{"compound": "KO3Br", "space_group": "R3m", "system": "(11-20) surface, 9.1 Å film", "method": "PET-OMat-S (machine-learned potential)", "surface energy [J/m²]": 0.11}
{"compound": "In5GaAs6", "space_group": "Cm", "system": "(010) face, 6.5 Å film", "method": "PET-OMat-S+D3(BJ) (machine-learned potential)", "surface energy [J/m²]": 0.69}
{"compound": "TaNbP2", "space_group": "Cm", "system": "point defect Si_P (site 3 of 6), 1 in 18", "method": "r2SCAN", "density of states within about 0.4 eV of the Fermi level [states/eV per atom]": 0.268}
{"compound": "BiGaO3", "space_group": "R3c", "system": "neutral O vacancy, 30-atom cell, from the pure elements", "method": "r2SCAN+D3(BJ)", "formation energy [eV]": 4.56}
{"compound": "Ni2GeSi", "space_group": "P21", "system": "(100) surface, 18.2 Å film", "method": "LDA", "work function [eV]": 4.82}
{"compound": "Zr2SiGe", "space_group": "Pmn2_1", "system": "(100) face, 11.5 Å film", "method": "LDA", "remark": "doubtful: it includes the strain energy of another functional's geometry", "surface energy [J/m²]": 2.01}
{"compound": "TiNbO4", "space_group": "Imm2", "method": "LDA", "density of states within about 0.2 eV of the Fermi level [states/eV per atom]": 0.598}
{"compound": "GeSi2", "space_group": "P3m1", "system": "As substituting for Si (next to 3 Ge and 1 Si), 1 in 16", "method": "PBEsol", "lattice constant a [Å]": 3.906, "lattice constant c [Å]": 9.498, "mean distance from the doped site to its 4 nearest neighbours [Å]": 2.470, "change in volume per atom [%]": 0.400}
{"compound": "Mg5ZnO6", "space_group": "C2/m", "system": "(100) face, 19.0 Å film", "method": "r2SCAN", "mean distance to the nearest neighbour [Å]": 2.094, "distance between the film's outermost nuclei [Å]": 16.94, "shortest distance between two atoms [Å]": 2.077}
{"compound": "CdZnSe2", "space_group": "Cm", "system": "(010) surface, 10.3 Å film", "method": "PET-OMAD-S+D3(BJ) (machine-learned potential)", "surface energy [J/m²]": 0.55}
{"compound": "rhombohedral antimony triselenide", "system": "2D sheet, 2 layers", "method": "optB88-vdW", "electron affinity [eV]": 5.13, "observed": "Sb2Se3 (Pnma): electron affinity 4.15 eV"}
{"compound": "SnPbSSe", "system": "2D sheet", "method": "rSCAN", "electron affinity [eV]": 2.97}